Simulation summary

[PBE0] Ir4Sb3AsS4 [R3] (remark: doubtful: it includes the strain energy of another functional's geometry): IrSbS–IrAsS mixing energy (P213 endmembers as reference) = 25.03 meV atom⁻¹